gaseous MnCl(CO)3⁻ (doublet, anion of: tricarbonylchloromanganese) was studied in ωB97X-D3(BJ), where its largest C-Mn-Cl angle equals 136 degrees.